Simulation summary

Q: What does PBEsol ΔSCF on r²SCAN geometries give for a complex of a tellurium-for-phosphorus substitution and a hydrogen interstitial in 3C-gallium(III) phosphide (charge 0, atom: Te with 4 Ga at 2.61 to 3.03 Å, part of the defect) (remark: such values missed their lab check, which had only other elements; one k-point can split like atoms by about 0.3 eV)?
A: The Te 3d core-level binding energy shift relative to substitutional Te on the P site in charge state +1 is -0.63 eV.

Task: estimate the PBEsol ΔSCF on r²SCAN geometries result for F on Te's site in zinc-blende CdTe in F-43m (charge +1, atom: Te with 4 Cd at 2.76 to 2.87 Å, 5.4 Å from the defect) (remark: such values missed their lab check, which had only other elements).
Answer: Te 3d binding energy shift with respect to the pristine bulk 0.34 eV